DFT results

Calculations on TaSeBr (space group C2/m, no. 12) with r2SCAN+rVV10 yield a CIELAB lightness L* of 56, an a* coordinate in CIELAB color space of 3, a CIE b* of 1 and a CIELAB chroma of 3. With r2SCAN+rVV10, we obtain for C$_{20}$H$_{24}$ (space group R-3, no. 148) an electron effective mass m$_n$* (density of states) of 3.7 m₀, a 300 K effective density of conduction-band states N$_C$ of 1.8e+20 cm⁻³, an energy separation to the next conduction band of 0.00 eV, a hole eff. mass of 3.7 m₀, a density-of-states mass m$_d$* for holes of 9.9 m₀ and an effective density of states for holes at T = 300 K of 7.9e+20 cm⁻³. Calculations on Th6TcPb2 (space group P-62m) with r2SCAN yield a spectral width of the hyperbolic regime of 0.00 eV and an average interband contribution to Im(ε) in the 800–2500 nm range of 68. Calculations on Mn3FeSn2(PO4)6 (space group P1) with r2SCAN+U yield a mass per unit volume of 3.83 g/cm^3.